Calculated properties

Within r2SCAN+SOC, Ca1 Ge1 Pt1(001) surface (P2₁/c) (7.0 Å thin film) is found to have an electron work function of 3.85 eV.
Ca2 Sr1 Zn2(100) surface (Cmmm) (8.8 Å thin film) was studied in PBEsol, where its electron work function equals 2.86 eV.
Within HSE06, Al1 Au2 Ti5(100) surface (I4/mmm) (8.0 Å thin film) is found to have an electron work function of 4.02 eV.
Within HSE06, Au1 Nb8(110) surface (I4/mmm) (6.8 Å thin film) is found to have an electron work function of 4.51 eV.
Within HISS, the (100) surface of NiCu3 (I4/mmm) (7.1 Å film) is found to have an electron work function of 4.51 eV.
Within HISS, Ca2 Cu2 Sn1(010) surface (C2/c) (11.2 Å thin film) is found to have an electron work function of 3.21 eV.
Within PBEsol, the (101) surface of TaNb9 (P4/mmm) (6.4 Å film) is found to have an electron work function of 3.71 eV.
The (100) surface of YbCuAs2 (P4/nmm) (7.8 Å film) was studied in r²SCAN (remark: doubtful), where its electron work function equals 4.39 eV.
Within HSE06, Cu1 Fe1 Pd3(100) surface (Cmcm) (3.9 Å thin film) is found to have an electron work function of 4.77 eV.
The (100) surface of Pt2Sn (I4/mmm) (3.9 Å film) was studied in r2SCAN+SOC, where its electron work function equals 4.85 eV.
K1 Te2 Zr1(112̄0) surface (R3m) (8.1 Å thin film) was studied in r2SCAN+SOC, where its electron work function equals 3.33 eV.
Within vdW-DF-cx, Mo2 Ni1 Rh1(110) surface (Pmmm) (8.8 Å thin film) is found to have an electron work function of 4.75 eV.